Calculated properties

At the r2SCAN+rVV10 level, a surface Hf atom (bonded to 6 O, and to C of the adsorbate; 3.8 Å below the adsorbate-free surface's top heavy atom) beside intact adsorbed CF2 on non-crystalline HfO₂ carrying 6.7 OH per nm² of surface (adsorbate coverage of 0.84 per nm²) (remark: one small patch, and a learned potential made the glass; partly dissociated, with a bond stretched by over 18%; at best metastable, as a reacted form is lower; a bond of the surface opens) shows a distance from Hf to its nearest bonded O neighbour of 2.08 angstrom, a largest bonded Hf–O distance of 2.28 angstrom and a surface–adsorbate Hf–C bond length of 2.34 angstrom.